## Ge2HfN4 [Cc]
B3LYP results
theoretical direct gap Eg,dir: 3.132 eV

## ZnSiN2 [R3m]
RPBE results
theoretical direct gap Eg,dir: 0.507 eV